Computed values

Q: What does SCAN give for FeCo3B2 (space group Fmm2, #42) (remark: doubtful: it includes the strain energy of another functional's geometry)?
A: The energy of mixing from Fe2B and Co2B in the I4/mcm structure is -22.22 meV/atom.